Simulation summary

Co₅MnPt₄ (C2), (111) surface by r2SCAN → surface energy 1.95 J/m2
normal spinel magnesium aluminium oxide by HSE06 → calculated least direct gap 7.22 eV, density 3.59 g/cm³, energy above competing phases -47 meV/atom; vs experiment: density = 3.578 g/cm³ (single crystal)
Al3TaN4 (P3m1), (0001) surface by r2SCAN → surface energy 2.07 J/m2
AlScY (I4/mmm) by a learned potential, on a structure that the potential relaxed and DFT didn't → volume by a learned potential, on a structure that it relaxed and DFT didn't 25.00 Å³ per atom, formation energy by a learned potential, on a structure that it relaxed and DFT didn't -0.330 eV per atom, energy above rivals by a learned potential, on a structure that it relaxed and DFT didn't 29 meV per atom
GeKSe₃Sr₃ (P4̄2m), spin-restricted by r2SCAN → calculated least direct gap 1.31 eV
BC₂N (R3m) by r²SCAN+rVV10 → shear modulus 463 GPa, Young's modulus 1010 GPa; vs experiment: BC2N (cubic (c-BC2N)): shear modulus = 238 GPa (polycrystal, nanostructure, nanocrystalline, Brillouin scattering)
GeNaP (P6₃mc), (0001) surface by r²SCAN+rVV10 (remark: may be polar) → surface energy 1.02 J/m2
Ca₂MgO₆Te (R3) by HSE06 → calculated least direct gap 5.61 eV, density 4.31 g/cm³, energy above competing phases 45 meV/atom
Hf₂N₅ScSrY (R3m), (101̄7) surface by r2SCAN → surface energy 1.45 J/m2
AsCs₃O (Cm), (010) surface by r2SCAN → surface energy 0.29 J/m2
KMo₂NbSe₆ (P6̄2m) by r2SCAN → volume 25.7 Å³/atom
MnN₅Zr₄ (I4/m) by r2SCAN → density 6.87 g/cm³, energy above competing phases 12 meV/atom, cohesive energy 6.68 eV/atom, states at Fermi level 0.20 per eV per atom
In₅Rh₆Ta (R3m) by r2SCAN → density 10.45 g/cm³, energy above competing phases 160 meV/atom, cohesive energy 4.76 eV/atom, states at Fermi level 0.39 per eV per atom
Ca2CoFeO5 (Ima2) by HSE06 → calculated band gap 2.41 eV
beryllium carbonate (BeCO₃) (R3̄c) by r2SCAN → volume 7.1 Å³/atom
NaCaSbO4 (Pnma) by r2SCAN → formation energy -2.25 eV/atom
Al₂MgO₅Zn (P3m1) by r2SCAN → formation energy -2.81 eV/atom
AlCuNb₂Zn₂ (Cmcm) by r2SCAN → density 7.71 g/cm³, energy above competing phases 7 meV/atom, cohesive energy 4.18 eV/atom, states at Fermi level 0.32 per eV per atom
ordered Ga₂Al₂Ge₀.₅Si₀.₅Sb₂Te (P222) by r²SCAN+rVV10 → calculated band gap 0.98 eV
Al₁₁Cs₃O₁₈ (P3̄m1) by r²SCAN+rVV10 → mean surface energy of the equilibrium shape 0.43 J/m², share of the equilibrium shape on its main form of face 78 %, flatness of the equilibrium shape 7.49, elongation of the equilibrium shape 1, sphericity of the equilibrium shape 0.51
CsNa₂P₁₁ (P2₁) by r2SCAN → formation energy -0.34 eV/atom
Mg3ZnBeTe5 (P21) by r²SCAN+rVV10 → density 4.36 g/cm³, energy above competing phases 24 meV/atom, cohesive energy 3.13 eV/atom
platinum digermanide (PtGe₂) (Cmce) by r2SCAN → density 10.86 g/cm³, energy above competing phases 52 meV/atom, cohesive energy 4.76 eV/atom, states at Fermi level 0.20 per eV per atom
Nb15TcC16 (I4mm) by r2SCAN → formation energy -0.45 eV/atom